pristine (100) surface of TiN, reaction [C4H9S]* + Ru(EtCp)(NC4H4) → EtCp* + [C4H9S]Ru(NC4H4) (Ru(EtCp)(NC4H4) = (ethylcyclopentadienyl)(pyrrolyl)ruthenium) at a full inhibitor layer of butanethiol (bound by BuSH → C4H9S* + ½ H2; 5.6 per nm²), 10 Pa gas pressure, 1.78 nm² cell by transition-state theory on rev-vdW-DF2//r2SCAN+rVV10 (remark: not checked against measurements; from a constrained structure, not a true saddle; its electronic state is in doubt; the reference layer relaxed to a lower form; with estimated vibrations) => common logarithm of the forward reaction rate coefficient (per second, from the adsorbed state) at 250 °C -70.4
pristine Ru(0001), HfCl4 adsorbed on a full inhibitor layer of (dimethylamino)dimethyl(3,3,3-trifluoropropyl)silane (bound by SiMe2(C2H4CF3)(NMe2) → SiC7H15NF3* + ½ H2; 1.9 per nm²), less one molecule per cell,, 10 Pa gas pressure, 1.57 nm² cell by transition-state theory on rev-vdW-DF2//r2SCAN+rVV10 (remark: not checked against measurements; with estimated vibrations) => base-10 logarithm of the equilibrium fractional coverage of the intact adsorbate at 250 °C, without reactions 0.0
pristine W(110), reaction Hf(NMe2)4 → C8H23HfN4* + H* (by C-H scission; Hf(NMe2)4 = tetrakis(dimethylamido)hafnium) at a full inhibitor layer of phenol (bound by phenol → C6H5O* + ½ H2; 2.7 per nm²), less one molecule per cell,, 10 Pa gas pressure, 1.48 nm² cell by transition-state theory on r2SCAN+rVV10 (remark: not checked against measurements; an unconfirmed saddle; its electronic state is in doubt; with estimated vibrations) => Arrhenius activation energy of the surface reaction starting from the adsorbed state at 250 °C 0.45 eV, log10 of the forward prefactor in s⁻¹ at 250 °C, with the adsorbed state as the initial state 8.5, common logarithm of the forward reaction rate coefficient (per second, from the adsorbed state) at 250 °C 4.2
a-SiO2 with a surface OH coverage of 4.1 per nm², reaction O-H* + NiCp2 → O-Ni(C5H5)* + CpH (NiCp2 = bis(cyclopentadienyl)nickel), 10 Pa gas pressure, 1.45 nm² cell by transition-state theory on HSE06-D3(BJ)//r2SCAN+rVV10 (remark: not checked against measurements; one patch of a glass that a learned potential made; the reference surface relaxed to a lower form; the slab has a lower form) => Arrhenius-form activation energy for release of the gaseous product from the surface at 250 °C 0.60 eV, log10 k_des (k_des in s⁻¹) for the gaseous product at 250 °C 10.8
a-HfO2 with a surface OH coverage of 6.7 per nm², (cyclopentadienyl)tris(dimethylamido)hafnium adsorbed on a full inhibitor layer of trimethoxy(phenyl)silane (bound by SiPh(OMe)3 + H* → SiC8H11O2* + CH4O; 2.5 per nm²), 1.19 nm² of surface per supercell by transition-state theory on rev-vdW-DF2//r2SCAN+rVV10 (remark: not checked against measurements; one patch of a glass that a learned potential made; with estimated vibrations) => log10 of the rate coefficient for molecular desorption in s⁻¹ at 150 °C 11.8
wurtzite-structure (B4) CoO(0001) with 5.7 bridging OH per nm², standing in for the native oxide of cobalt, reaction MoCl5 → MoCl4* + Cl* at a full inhibitor layer of aniline (bound by aniline + OH* → C6H6N* + H2O; 3.6 per nm²), 10 Pa gas pressure, 1.40 nm² cell by transition-state theory on r2SCAN+rVV10 (remark: not checked against measurements; from a constrained structure, not a true saddle; its electronic state is in doubt; the adsorbed precursor is ionized, so this holds only at about one per cell; the rate leaves out the wait in a deeper state, so may be far too fast; the top may be a constrained point on the way into the layer; with estimated vibrations) => log10 of the forward prefactor in s⁻¹ at 400 °C, with the adsorbed state as the initial state 12.1
pristine Cu(111), reaction Ir(MeCp)(chd) → C12H14Ir* + H* (by C-H scission; Ir(MeCp)(chd) = (1,3-cyclohexadiene)(methylcyclopentadienyl)iridium) at a full inhibitor layer of aniline (bound by aniline → C6H6N* + ½ H2; 5.4 per nm²), less one molecule per cell,, 10 Pa gas pressure, 1.48 nm² cell by transition-state theory on rev-vdW-DF2//r2SCAN+rVV10 (remark: not checked against measurements; with estimated vibrations) => Arrhenius activation energy of the surface reaction starting from the adsorbed state at 250 °C 2.76 eV, common logarithm of the forward reaction rate coefficient (per second, from the adsorbed state) at 250 °C -13.1, decadic logarithm of the reverse reaction rate constant, k in s⁻¹, at 250 °C 9.3, decadic logarithm of the reaction probability per incident molecule at 250 °C -27.1
pristine Mo(110), reaction WCl5 → WCl* + Cl* + Cl* + Cl* + Cl*, 10 Pa gas pressure, 1.12 nm² cell by transition-state theory on rev-vdW-DF2//r2SCAN+rVV10 (remark: this method missed its lab check on sticking probabilities; an upper limit; no saddle was found) => decadic logarithm of the reaction probability per incident molecule at 250 °C 0.0